DFT results

Formula	Symmetry	Case	Functional	Remark	Result
SnSb2S2Te2	-	two-dimensional (2D) nanosheet, -1% equibiaxial in-plane strain	PET-OMAD-S (machine-learned potential)	-	E_strain 0.892 meV per atom; mean in-plane stress (σ_xx + σ_yy)/2 (negative in compression) -0.743 N/m
Co2CuPtAl4	P1, No. 1	uniaxially strained by +1.6% along [001], zero transverse strain	PET-OMAD-S (machine-learned potential)	-	E_strain 2.607 meV per atom; tension-positive uniaxial stress 4.033 GPa
berlinite (aluminum phosphate)	P3221, No. 154	-1.5% axial strain in the [11-20] direction	GGA-PBEsol	-	E_strain 0.685 meV per atom; tension-positive uniaxial stress -0.765 GPa
ordered Hf0.5Zr0.5O2	I41/a, No. 88	+0.5% axial strain in the [001] direction	GGA-PBE	-	E_strain 0.168 meV per atom; tension-positive uniaxial stress 1.233 GPa
wurtzite zinc sulfide	-	+0.75% axial strain in the [0001] direction	Stillinger-Weber (force field)	-	E_strain 0.226 meV per atom; tension-positive uniaxial stress 0.477 GPa
ordered W0.5Mo0.5S0.25Se1.75	Pm, No. 6	biaxial ε_∥ = +1.5%, (001) plane	PET-OMat-S+D3(BJ) (machine-learned potential)	-	E_strain 5.930 meV per atom; average in-plane stress (tensile positive) 3.179 GPa
CuAu-ordered GaAs0.5Sb0.5	-	biaxial ε_∥ = -1.2%, (001) plane	LDA	-	E_strain 2.356 meV per atom; average in-plane stress (tensile positive) -1.291 GPa
Ba2TiSnO6	P4/mmm, No. 123	(100) in-plane biaxial strain of -2.4%, no out-of-plane cell relaxation	GGA-PBE	-	E_strain 19.93 meV per atom; average in-plane stress (tensile positive) -9.858 GPa
SnSSe	-	two-dimensional (2D) nanosheet, uniaxial Δa/a_0 = +2.4% at fixed transverse dimensions, with a the shortest lattice vector	MACE-MPA-0+D3(BJ) (machine-learned potential)	-	E_strain 4.509 meV per atom; 2D uniaxial stress σ (positive in tension) 1.441 N/m
Cd3Mg4O7	Imm2, No. 44	+1% axial strain in the [010] direction	PET-OMat-S (machine-learned potential)	-	E_strain 0.399 meV per atom; tension-positive uniaxial stress 0.920 GPa
VN	P63mc	+1.5% biaxial strain in the (0001) plane	PET-MAD-S 1.6 (machine-learned potential)	-	E_strain 3.179 meV per atom; average in-plane stress (tensile positive) 3.187 GPa
Ba2Zr2N3F3	P4mm	-0.5% biaxial strain in the (001) plane	PET-OMAD-S (machine-learned potential)	-	E_strain 0.632 meV per atom; average in-plane stress (tensile positive) -1.171 GPa
Ge2Si3C3Sn2	R3m, No. 160	(0001) in-plane biaxial strain of +2.4%, no out-of-plane cell relaxation	MACE-MPA-0 (machine-learned potential)	-	E_strain 13.21 meV per atom; average in-plane stress (tensile positive) 4.762 GPa
ordered In0.75Ga0.25Se	I422, No. 97	(110) in-plane biaxial strain of +2.4%, no out-of-plane cell relaxation	GGA-PBEsol	-	E_strain 6.618 meV per atom; average in-plane stress (tensile positive) 1.708 GPa
ordered Hf0.75Zr0.25O2	P-42m, No. 111	+1% axial strain in the [001] direction	GGA-PBEsol	-	E_strain 0.993 meV per atom; tension-positive uniaxial stress 2.885 GPa
Ga5AlAs6	P3m1	-0.8% uniaxial strain along [1-100]	PET-OMAD-S (machine-learned potential)	-	E_strain 0.420 meV per atom; tension-positive uniaxial stress -0.762 GPa
A-type gadolinium oxide	-	(0001) in-plane biaxial strain of +1%, no out-of-plane cell relaxation	LDA (VWN)	doubtful: it includes the strain energy of another functional's geometry	E_strain 11.92 meV per atom
Zn2PCl	P3m1, No. 156	biaxial ε_∥ = +1%, (0001) plane	PBE+D3	-	E_strain 1.678 meV per atom; average in-plane stress (tensile positive) 1.327 GPa
KRbSn2O3	R-3m, No. 166	biaxial ε_∥ = +0.8%, (0001) plane	LDA	-	E_strain 0.717 meV per atom; average in-plane stress (tensile positive) 0.889 GPa
ordered SnGe0.5Si1.5N4	Pm, No. 6	biaxial ε_∥ = -2%, (001) plane	SevenNet-l3i5 (machine-learned potential)	-	E_strain 9.114 meV per atom; average in-plane stress (tensile positive) -5.702 GPa
ordered CuIn0.5Ga0.5O2	P-3m1, No. 164	shear strain of +2.25% between the [1-100] and [0001] directions	SevenNet-l3i5 (machine-learned potential)	-	E_strain 0.538 meV per atom; τ_shear 0.599 GPa
BiSbSTe2	R3m, No. 160	(0001) in-plane biaxial strain of +2%, no out-of-plane cell relaxation	LDA	-	E_strain 8.933 meV per atom; average in-plane stress (tensile positive) 2.367 GPa
InAlN2	P3m1	+1.6% biaxial strain in the (0001) plane	CHGNet 0.3.0+D3(BJ) (machine-learned potential)	-	E_strain 5.345 meV per atom; average in-plane stress (tensile positive) 4.030 GPa
hcp magnesium	P63/mmc, No. 194	biaxial ε_∥ = -2.4%, (11-20) plane	vdW-DF-cx	doubtful	E_strain 7.478 meV per atom
PbCl2 (lead chloride)	-	two-dimensional (2D) nanosheet, uniaxial Δa/a_0 = +1% at fixed transverse dimensions, with a the shortest lattice vector	RPBE	-	E_strain 0.041 meV per atom; 2D uniaxial stress σ (positive in tension) 0.174 N/m
ScInGa2O6	Cm, No. 8	biaxial ε_∥ = +2%, (001) plane	GGA-PBEsol	-	E_strain 6.813 meV per atom; average in-plane stress (tensile positive) 4.840 GPa
CdZnSnO4	Pmma, No. 51	uniaxially strained by +3% along [001], zero transverse strain	SevenNet-l3i5 (machine-learned potential)	-	E_strain 6.660 meV per atom; tension-positive uniaxial stress 5.172 GPa
Ba2SrTi3O9	P4mm, No. 99	biaxial ε_∥ = +0.8%, (001) plane	LDA	-	E_strain 1.569 meV per atom; average in-plane stress (tensile positive) 2.867 GPa
ordered ZnSe0.5Te0.5	P3m1, No. 156	biaxial ε_∥ = -1.5%, (11-20) plane	PET-MAD-S 1.6 (machine-learned potential)	-	E_strain 3.588 meV per atom; average in-plane stress (tensile positive) -1.534 GPa
Cr2As	P4/nmm, No. 129	(001) in-plane biaxial strain of +2%, no out-of-plane cell relaxation	PET-OMat-S (machine-learned potential)	-	E_strain 6.208 meV per atom; average in-plane stress (tensile positive) 2.897 GPa
In2PAs	Cm	-2% uniaxial strain along [100]	MACE-MPA-0 (machine-learned potential)	-	E_strain 2.323 meV per atom; tension-positive uniaxial stress -1.322 GPa
Na5LiF6	C2/m, No. 12	-1% axial strain in the [100] direction	GGA-PBE	-	E_strain 0.389 meV per atom; tension-positive uniaxial stress -0.749 GPa